acid dissociation [TaO(C2H4NO2)(OH)2(H2O)] ⇌ [TaO(C2H4NO2)(OH)3]⁻ + H⁺ in water, ligand, in any protonation state: glycinate by PBE0-D3(BJ)/SMD//B3LYP-D4 with 12 explicit outer waters (remark: the same calculation in ωB97M-V/SMD missed its lab check; the method's mean absolute error on like measurements is 2.2 log units) => pKa (25 °C) 5.7